{"compound": "rhombohedral NaScIn₂Cl₆", "space_group": "R3, No. 146", "system": "neutral indium monovacancy (site 1 of 2), 30-atom cell", "method": "DFT (PBEsol)", "remark": "doubtful: the moment doesn't fit the electron count, so bands are partly filled on this k-mesh", "computed widest gap near the Fermi level [eV]": 1.784, "computed gap between filled and empty levels [eV]": 0.000}
{"compound": "hexagonal Tl₃PO₄", "space_group": "P6₃, No. 173", "method": "HISS", "computed widest gap near the Fermi level [eV]": 3.842, "computed gap between filled and empty levels [eV]": 3.842}
{"compound": "elpasolite Cs₂NaLaCl₆", "system": "tellurium on the chlorine site, 1 in 18", "method": "DFT (PBEsol)", "computed widest gap near the Fermi level [eV]": 3.203}
{"compound": "trigonal InSnGaF₆", "space_group": "P3, No. 143", "method": "hybrid DFT (HSE06)", "computed widest gap near the Fermi level [eV]": 3.926, "computed gap between filled and empty levels [eV]": 3.926}
{"compound": "hexagonal Ca₃SiO₅", "space_group": "P6₃mc, No. 186", "system": "neutral silicon monovacancy, 36-atom cell", "method": "r2SCAN+D3(BJ)-ATM", "computed widest gap near the Fermi level [eV]": 2.478, "computed gap between filled and empty levels [eV]": 0.527}
{"compound": "ZnBr2", "space_group": "P42/nmc", "system": "Cu substituting for Zn, 1 in 8", "method": "M06-SX", "computed widest gap near the Fermi level [eV]": 3.558, "computed gap between filled and empty levels [eV]": 0.000, "net spin moment of the cell [μB]": 1, "largest spin moment on one atom [μB]": 0.396}
{"compound": "triclinic NbSe₂ICl", "space_group": "P1̄, No. 2", "method": "HSE06+D3(BJ)", "computed widest gap near the Fermi level [eV]": 1.796, "computed gap between filled and empty levels [eV]": 1.796}
{"compound": "monoclinic Mg₂Cd₂S₃Se", "space_group": "Cm, No. 8", "method": "DFT (r2SCAN)", "computed widest gap near the Fermi level [eV]": 2.326, "computed gap between filled and empty levels [eV]": 2.326}